cesium zirconium iodide (Fm3̄m, #225) | r²SCAN+rVV10 | volume 43.4 Å3/atom